Compound  Space group  Case  Functional  Remark  Highest zone-center phonon [cm⁻¹]
Si₂Ta₂TiZr  P4mm  -  HSE06  without LO-TO splitting  399
KS₃Tl  Cmc2₁  shear strain of +1.12% between the [001] and [010] directions  r²SCAN  without LO-TO splitting  460
Ag₃HfKSe₄  P4̄3m  -  PET-OMat-S (machine-learned potential)  without LO-TO splitting  243
Si2CN4  Aea2  +2.4% uniaxial strain along [100]  r²SCAN  without LO-TO splitting  2336
β-MgCl2  P-3m1  -  rev-vdW-DF2  without LO-TO splitting  341
CSbZr₂  P6₃/mmc  -  r²SCAN  without LO-TO splitting  527
gallium niobate  I4̄  uniaxial strain ∥ [110]: -1%  r²SCAN  without LO-TO splitting  1032
CsH₂I₄K  I422  -  LDA  without LO-TO splitting  950
BrCLaN₂  P2₁/m  -  r²SCAN  without LO-TO splitting  2044
H₄KMgRb  I4mm  -  PBEsol+D4  without LO-TO splitting  1144
magnesium germanium nitride  Cm  -  vdW-DF2  without LO-TO splitting  712
CdIn₃Mg₂Sc₆  C2/m  -  PET-MAD-S 1.6 (machine-learned potential)  without LO-TO splitting  281